Crystal; Space group; Case; Method; Reflectivity at 1240 nm [%]; −ε′/ε″ (1240 nm); Perceptual lightness L*; a* value; Yellowness (b*); C* (CIE L*C*h)
corundum-type Ti2O3; R-3c; wavelength: 1240, thickness: 10; r2SCAN; 60; 0.00; 82; -13; 21; 24